{"formula": "Zn4SeS3", "sg": "P-43m", "case": "C on Se's site, an ordered alloy", "xc": "DFT (r2SCAN)", "nearest-neighbour distance dNN of C (neighbour: Zn), charge 0 [Å]": 2.05, "carbon displacement from the lattice site in the 0 charge state [Å]": 0.04, "nearest-neighbour distance dNN of C (neighbour: Zn), charge -1 [Å]": 2.00, "carbon displacement from the lattice site in the -1 charge state [Å]": 0.02}